bare (001) surface of monoclinic HfO₂, surface O atom (bonded to Hf, and to Si of the adsorbate; 0.4 Å above the adsorbate-free surface's top heavy atom) beside reacted SiH(NMe2)3 (split into C4H13N2Si (on Hf and O) and C2H6N (on Hf)), adsorbate coverage of 0.95 per nm²
functional: r2SCAN ΔSCF on r2SCAN+rVV10 geometries
remark: its lab check passed, but had no case like this; the surface is metastable, as it has a lower form; other products may be lower
O 1s core ionization energy (relative to the vacuum level of the surface with no adsorbate, calibrated using one experimental peak): 536.27 eV
O 1s relative binding energy (substrate line set to zero): 0.22 eV
initial-state O 1s chemical shift referenced to the substrate signal: -0.39 eV
O 1s core-level shift from the substrate line (final-state part only): 0.61 eV